Calculated properties

When Rb2K3AgP2 [P63/mmc] is calculated with r²SCAN+rVV10, the energy above hull is 25 meV/atom, the cohesive energy is 2.20 eV/atom and the density is 2.81 g/cm³.

When Al2 Mn1 Ni1 Pt2 Ti2 [No. 115] is calculated with r²SCAN, the formation energy is -0.8 eV/atom.

We ran r²SCAN shifted to the HSE06 gap on Cd1 Cs4 Pb2 Zn1 [No. 12] and found that its refractive index at long wavelengths is 3.35, its electronic permittivity is 11.2, its refractive index at 589 nm is 3.29, its birefringence at long wavelengths is 0.753, its birefringence at 589 nm is 1.418 and its onset of direct absorption at 1 per μm is 0.94 eV.

We ran r²SCAN with spin–orbit coupling on Cd1 O6 Pb1 Se2 [No. 148] and found that its valence spin splitting is 0.00 meV, its valence spin splitting coefficient α is 0.00 eV Å, its conduction spin splitting is 0.00 meV and its conduction spin splitting coefficient α is 0.00 eV Å.

When Ca2 Ni6 P3 [No. 189] is calculated with r²SCAN, the interband ε2 (0.5 eV) is 58, the interband ε2 (0.75 eV) is 39, the interband ε2 (1 eV) is 38, the interband ε2 (1.25 eV) is 32, the interband ε2 (1.5 eV) is 29 and the interband ε2 (2 eV) is 19.

We ran r²SCAN+rVV10 on Sb11S18 [P1] and found that its mean Bader charge (Sb) is 1.30 e and its mean Bader charge (S) is -0.80 e.

We ran r²SCAN on Ca2Zn2GeSi [P-6m2] and found that its colour CIELAB (L*) is 81, its colour CIELAB (a*) is -4, its colour CIELAB (b*) is 10 and its colour CIELAB (C*) is 11.

We ran r²SCAN on BaMgIr [P4/nmm] and found that its reflectance (450 nm) is 50 %, its reflectance (550 nm) is 52 %, its reflectance (633 nm) is 50 % and its reflectance (650 nm) is 49 %.